crystal  symmetry  case  functional  remark  result  experiment
K2Li2HfS4  #12  -  MGGAC  doubtful  CBM effective mass 0.60 m0  -
CBr3F3Ge  #12  -  r2SCAN+D3(BJ)  -  direction-averaged hole mass mh (harmonic mean) 1.977 m0  -
Ga2TaSbO8  Cmmm  at 12 GPa  DFT-PBEsol  -  V/N 10.4 A^3/atom  -
V3Fe2Pt  #156  cell parameters taken from Mn3Fe2Pt  HISS  -  calculated band gap Eg 0.00 eV  -
hafnon (HfSiO4)  -  +1.5% strain along [110], no Poisson relaxation  SCAN  -  calculated smallest direct gap 6.167 eV  -
Ag2CuSnTe4  Aem2  -  DFT (r2SCAN)  -  average DOS within approximately ±0.4 eV of the Fermi level 0.468 states/eV per atom; ΔE relative to the I-42m configuration -5.488 meV atom⁻¹  -
Sn6Se5S  #189  cell parameters taken from Pb6Se5S  DFT (r2SCAN)  -  mean nearest-neighbour distance 3.061 angstrom; ⟨d⟩ from the Sn site to its 6 NNs 3.091 angstrom  -
FeSi-type RuSi  -  +1.6% [110] uniaxial strain  PET-OMAD-S (machine-learned potential)  -  V/N 13.0 A^3/atom  -
Cs2AlGaC4O12  #2  -1% [100] uniaxial strain  hybrid DFT (HSE06)  -  calculated band gap Eg 6.18 eV  -
Cr2Ni3Ir3  #69  -  PET-OMat-S (machine-learned potential)  -  G_Hill 128.7 GPa; aggregate Young's modulus Y (VRH) 328.2 GPa; Hill-averaged Poisson ratio 0.275; polycrystalline longitudinal elastic wave velocity vl 5.434 km s⁻¹; isotropic aggregate VS 3.029 km s⁻¹; Debye characteristic temperature from elastic data 430.7 K  -
GeSbTe3  R3m  +4.5% biaxial strain in the (0001) plane, other dimensions held  r2SCAN+rVV10  -  mean nearest-neighbour distance 2.979 angstrom; minimum first-shell distance around Ge 2.858 angstrom; distance from germanium to the furthest atom in its first coordination sphere 3.206 angstrom  -
LiSbS  #11  -  vdW-DF2  -  V/N 25.8 A^3/atom  -
In3S4  Cmmm  -3% uniaxial strain along [010], other dimensions held  BEEF-vdW  doubtful  strain energy 7.448 meV atom⁻¹  -
Fe3Se  #63  -  PBEsol+SOC  -  net magnetization 1.98 Bohr magnetons per atom  -
Ni2CdZnSe4  #121  -  PET-OMat-S (machine-learned potential)  -  G_Hill 12.17 GPa; aggregate Young's modulus Y (VRH) 34.22 GPa; elastic constant C11 79.31 GPa; elastic constant C12 60.90 GPa; elastic constant C13 55.96 GPa; elastic constant C33 59.24 GPa  -
TiMo8  #139  -  DFT-PBEsol  -  elastic constant C33 464.6 GPa; elastic constant C44 96.39 GPa; Hill-averaged Poisson ratio 0.307; polycrystalline longitudinal elastic wave velocity vl 6.473 km s⁻¹; isotropic aggregate VS 3.418 km s⁻¹; Debye characteristic temperature from elastic data 458.2 K  -
KScRu2O6  #123  P = 12 GPa  AM05  -  average DOS within approximately ±0.2 eV of the Fermi level 0.582 states/eV per atom  -
K2ZrTiO6  Cm  +0.8% uniaxial strain along [100]  WC  -  calculated smallest direct gap 2.417 eV  -
γ-InSe  #160  -  revM11  -  calculated smallest direct gap 5.061 eV  smallest direct gap 1.35 eV (rhombohedral)
Nb2C  P-3m1  -  vdW-DF2  -  V/N 14.9 A^3/atom  -
Nb6WSi  #200  cell parameters taken from V6WSi  DFT-PBEsol  -  bulk modulus B 472 GPa  -
LiGeBiSe3  #156  P3m1-type order, 50% pairs of dissimilar atoms  hybrid DFT (HSE06)  -  calculated band gap Eg 1.58 eV  -
CsScCdCl6  #149  -  MACE-MPA-0 (machine-learned potential)  -  formation energy from the elements -1.92 eV per atom  -
K2UBr6  #225  -  DFT (r2SCAN)  -  formation energy from the elements -1.91 eV per atom  -